Calculated properties

Co3Si (P63/mmc), Nb substituting for Co, 1 in 18 | r2SCAN | near-Fermi-level density of states (DOS, window half-width ≈ 0.4 eV): 1.010 states/eV per atom
CdCu2GeTe4 (I-42m, no. 121), Cr substitutional on Cu, sublattice concentration 1/8 | r2SCAN+rVV10 | substitutional energy: 0.44 eV
AsITe (P21/m, no. 11), free-standing 2D crystal, 3-layer slab | PBEsol+D3(BJ) | valence band maximum below the vacuum level: 5.42 eV
BaK2Mo2O8 (R-3m, no. 166), Nb substitutional on Mo, sublattice concentration 1/4 | PBEsol | total spin magnetic moment of the cell: 1 Bohr magnetons | maximum local spin moment: 0.215 Bohr magnetons
Mg3O8V2 (Cmce, no. 64), Ca substitutional on Mg (site 2 of 2), sublattice concentration 1/6 | LDA (remark: doubtful: it includes the strain energy of another functional's geometry) | substitutional energy: -0.81 eV
PtCu5Zn6 (Immm), (001) surface, 5.7 Å film | PBEsol | near-Fermi-level density of states (DOS, window half-width ≈ 0.2 eV): 0.336 states/eV per atom
Mn3O8Te (P2, no. 3), neutral O vacancy (site 4 of 4), supercell of 24 atoms | r2SCAN (remark: doubtful: the cell's symmetry or starting geometry may have kept it from a lower structure) | mean radial shift ⟨Δr⟩ of the defect's first neighbours (negative if inward): 0.010 Å | maximum host-atom displacement: 0.254 Å
Ag2Al9Cu2Ni2 (P3m1, no. 156) | GAM | near-Fermi-level density of states (DOS, window half-width ≈ 0.4 eV): 0.243 states/eV per atom
CTiV (I41md, no. 109) | r2SCAN | volume: 12.0 Å³/atom
Zr3O (R-3c) | vdW-DF-cx | near-Fermi-level density of states (DOS, window half-width ≈ 0.4 eV): 0.620 states/eV per atom
InGaAlP3 (Cmc21), (110) surface, 7.7 Å film | HISS | computed bandgap energy: 2.79 eV
IrTiZr (C2/m, no. 12), Y substitutional on Zr, sublattice concentration 1/12 | HSE06 | near-Fermi-level density of states (DOS, window half-width ≈ 0.4 eV): 0.559 states/eV per atom
In2Pt (Fm-3m, no. 225), Mn substitutional on Pt, sublattice concentration 1/8 | LDA | near-Fermi-level density of states (DOS, window half-width ≈ 0.4 eV): 0.452 states/eV per atom | spin polarisation near the Fermi level: -9.66 % | total spin magnetic moment of the cell: 3.122 Bohr magnetons | maximum local spin moment: 3.054 Bohr magnetons
Al3Mg2Sb3Te3Zn (Cm, no. 8) | WC | hole effective mass (harmonic mean over directions): 0.199 m₀ | energy of mixing ΔE_mix (reference states: ZnAlSbTe and MgAlSbTe, both in space group R3m): 1.166 meV atom⁻¹
VSn2Se6 (R-3) | TM (remark: not the ground state; doubtful) | near-Fermi-level density of states (DOS, window half-width ≈ 0.2 eV): 0.460 states/eV per atom
MgSnTi2 (P4/mmm, no. 123), Pb substitutional on Mg, dopant: Pb, 25% | PBEsol | near-Fermi-level density of states (DOS, window half-width ≈ 0.4 eV): 0.927 states/eV per atom
MnPtF6 (R-3) | HSE06 (remark: not the ground state) | net magnetization: 0.62 μ_B/atom
NaLiO2 (P-6m2) | r2SCAN50 | energy of mixing ΔE_mix (reference states: LiO and NaO, both in space group P-6m2): 204.5 meV atom⁻¹
MgZn5Se2Te4 (P3m1) | RS-DDH | computed largest energy gap near the Fermi level: 1.643 eV | computed highest occupied to lowest unoccupied eigenvalue gap: 1.643 eV
Na2InGaSe4 (I-4) | HSEsol | computed bandgap energy: 2.49 eV
rhombohedral LiNbO3 (R3c, no. 161), As substitutional on Li, sublattice concentration 1/8 | optB88-vdW (remark: doubtful) | total spin magnetic moment of the cell: 0.001 Bohr magnetons
Pt4CuAl3 (Fmmm), (100) surface, 9.9 Å film | PBEsol | work function φ: 4.95 eV
Hf2NbS3Te3 (P3m1), Ta substituting for Nb, 1 in 4 | r2SCAN+D3(BJ) | near-Fermi-level density of states (DOS, window half-width ≈ 0.4 eV): 0.396 states/eV per atom
GeSi2 (Fmmm, no. 69), Ga substitutional on Ge (next to 2 Ge and 2 Si), sublattice concentration 1/12 | r2SCAN+rVV10 | substitutional energy: 0.36 eV